Calculated properties

## ZnAlAsSe (R3m)
PBEsol results
electron effective mass: 0.11 m_e

## Mg₂ScZn (P4mm)
vdW-DF results
remark: doubtful: it includes the strain energy of another functional's geometry
formation energy: -0.12 eV/atom

## CsTlTe (P3m1), Zn on the Tl site, 1 in 9
RS-DDH results
calculated widest gap near the Fermi level: 1.511 eV
largest spin moment on one atom: 0.108 μB

## Ge₆SSe₄Te (P1)
WC results
calculated gap between filled and empty levels: 0.182 eV

## Ti₄Co₇Ge₆ (Im3̄m), Sn on the Co site (6-fold site), 1 in 14
r²SCAN results
density of states within about 0.4 eV of the Fermi level: 0.589 states/eV per atom
spin polarisation near the Fermi level: -0.30 %
largest spin moment on one atom: 1.332 μB

## Mg₃La (P6₃/mmc)
PBEsol results
density of states within about 0.2 eV of the Fermi level: 0.919 states/eV per atom

## InAlTe₃ (R3m), 2D sheet, 2 layers
r²SCAN results
density of states within about 0.2 eV of the Fermi level: 0.300 states/eV per atom

## PdAu₂Zn₂ (R3̄m), neutral Au-on-Zn antisite, 35-atom cell, from the pure elements
SevenNet-l3i5 (machine-learned potential) results
formation energy: 0.58 eV

## InGeI₃ (Cmcm), neutral I vacancy (site 2 of 2), 30-atom cell
TASK results
calculated widest gap near the Fermi level: 2.132 eV
calculated gap between filled and empty levels: 0.000 eV

## Ag₅Al (P4/mmm), neutral Al-on-Ag antisite (site 3 of 3), 24-atom cell
SG4 results
density of states within about 0.4 eV of the Fermi level: 0.256 states/eV per atom

## Mg₂Si₂P₃As (C2)
mBJ results
calculated widest gap near the Fermi level: 2.049 eV
calculated gap between filled and empty levels: 2.049 eV

## VOF₂ (vanadium oxydifluoride) (P2₁/c), N on the O site, 1 in 8
r²SCAN results
lattice constant a: 5.265 Å
lattice constant b: 5.099 Å
lattice constant c: 7.430 Å
mean distance from the doped site to its nearest neighbour: 1.559 Å
change in volume per atom: 1.076 %